Calculated properties

Al3 Ta1 (space group #139), D0₂₂, uniaxial tension along [111], other stresses relaxed | DFT (PBEsol) (remark: past the first instability in r2SCAN) | true tensile stress (at 30% tensile strain): 20.9 GPa
the reaction Ti(CH3)2Cp2* + H* → Ti(CH3)2(Cp)* + CpH* on Si/Ti-terminated Ti5Si3(0001) | r2SCAN+rVV10//rev-vdW-DF2 (remark: the same calculation in rev-vdW-DF2 missed its lab check; run without spin, with rev-vdW-DF2's change with spin added; the program warned about an electronic state; a much lower path may exist; only an estimate, as no saddle converged) | activation barrier from the separately adsorbed reactants: 2.10 eV
zircon-type HfSiO4, nearest-neighbor N(O)–H(i) pair, minimum-energy configuration at every charge state | HSE06 hybrid DFT (remark: not checked against measurements) | lowest principal value of the elastic dipole (positive if it expands the crystal) (charge +2, Fermi level at the valence band top): 1.8 eV | middle principal value of the elastic dipole (positive if it expands the crystal) (charge +2, Fermi level at the valence band top): 7.8 eV | highest principal value of the elastic dipole (positive if it expands the crystal) (charge +2, Fermi level at the valence band top): 12.3 eV
BPSG with an atomic ratio B:P:Si = 3:2:14 (modeled as Si28B6P4O75), reaction Si-O + HCl → Si-Cl + H-O of one molecule with one Si-O bond, lowest-lying among such bonds considered | r2SCAN+rVV10 (remark: barely checked against measurements; the glass is a bond-switching model; probably about 0.2 eV too low, to judge by coupled cluster on molecules; a higher saddle may lie on the way) | transition-state energy (relative to the free gas and the empty glass): 0.74 eV
zinc blende GaP, Hg(Ga) center, total magnetic moment 1 μB for q = 0 and 0 μB for q = -1 | DD-r2SCAN (remark: depends on the cell's size; such values missed their lab check) | vertical emission energy if radiative (electron capture at charge 0): 2.04 eV | vertical photoionization energy (electron release from charge -1): 2.16 eV | vertical emission energy if radiative (hole capture at charge -1): 0.19 eV | vertical photoionization energy (hole release from charge 0): 0.31 eV
sapphire (Al2O3), nearest-neighbor Mg(Al)–Y(Al) pair, minimum-energy configuration at every charge state | DD-r2SCAN (remark: not checked against measurements) | relaxation volume (charge +1, Fermi level at the valence band top): 19.2 Å³ | relaxation volume (charge +1, Fermi level at the conduction band bottom): 27.2 Å³
SiMe3(NMe2) adsorbed on Si(100)-(2×1), with one Br on each dimer atom, non-dissociative adsorption, θ = 0.85 nm⁻² | r2SCAN+rVV10 | shortest nonbonded distance from adsorbate N to surface Br: 3.02 Å
gaseous WF5(NHMe), name: pentafluoro(methylamido)tungsten | binary-encounter-Bethe (BEB) theory on G0W0 levels//ωB97X-D3(BJ) (remark: not checked against measurements) | total electron-impact ionization cross section at 12 eV: 0.0714 Å² | total electron-impact ionization cross section at 15 eV: 0.408 Å² | total electron-impact ionization cross section at 20 eV: 2.74 Å² | total electron-impact ionization cross section at 30 eV: 7.40 Å² | total electron-impact ionization cross section at 50 eV: 12.2 Å² | total electron-impact ionization cross section at 70 eV: 14.2 Å²